When HfPdPb (F4̄3m, no. 216) is calculated with LDA, the lowest optical phonon at the zone centre (negative if imaginary) is 131.6 cm⁻¹.